formula; symmetry; system; method; result
BaIn2Al2; Imm2, #44; -; r2SCAN+D3(BJ); density of states within about 0.2 eV of the Fermi level 0.239 states/eV per atom
TiNbN2; P4/mmm, #123; uniaxial strain ∥ [001]: +1%, transverse dimensions constant; DFT-PBEsol; "density of states within about 0.2 eV of the Fermi level 0.437 states/eV per atom; mean Fermi velocity 8.328 10⁵ m/s; energy relative to the unstrained cell 1.867 meV/atom; uniaxial stress, positive in tension 6.847 GPa"
LaPdGa2; Cmmm, #65; [001] axis strained uniaxially by -1%; DFT-PBE; "density of states within about 0.2 eV of the Fermi level 0.635 states/eV per atom; energy relative to the unstrained cell 0.827 meV/atom; uniaxial stress, positive in tension -0.952 GPa"
SrTiGa4; P6/mmm, #191; -; DFT-PBE; density of states within about 0.2 eV of the Fermi level 0.670 states/eV per atom
TiSnTe4; P3m1, #156; -; PBE+D3(BJ); density of states within about 0.2 eV of the Fermi level 0.581 states/eV per atom
NbCo2; Fd-3m, #227; -; DFT (LDA); density of states within about 0.2 eV of the Fermi level 1.556 states/eV per atom
ReSTe; P-6m2, #187; under an applied pressure of 4 GPa; DFT-PBE; "density of states within about 0.2 eV of the Fermi level 0.710 states/eV per atom; spin polarisation near the Fermi level 17.13 %; largest spin moment on one atom 0.510 μB"
Mg3CuO4; Pm-3m, #221; biaxially strained by +1% in the (001) plane; DFT-PBEsol; "density of states within about 0.2 eV of the Fermi level 0.173 states/eV per atom; energy relative to the unstrained cell 1.553 meV/atom; mean in-plane stress, positive in tension 3.040 GPa"
GeAs2S2Te2; I-4m2; -; DFT-PBEsol; density of states within about 0.2 eV of the Fermi level 0.324 states/eV per atom
Hf3CN2; P-3m1, #164; [0001] axis strained uniaxially by +2%; DFT-PBEsol; density of states within about 0.2 eV of the Fermi level 0.264 states/eV per atom
MnFePdNi5; P4/mmm, #123; biaxially strained by -0.75% in the (001) plane; DFT (LDA); "density of states within about 0.2 eV of the Fermi level 0.851 states/eV per atom; spin polarisation near the Fermi level -25.07 %; largest spin moment on one atom 2.966 μB"
TaW3; Fm-3m; -; DFT-PBE; "density of states within about 0.2 eV of the Fermi level 0.388 states/eV per atom; mean Fermi velocity 7.763 10⁵ m/s"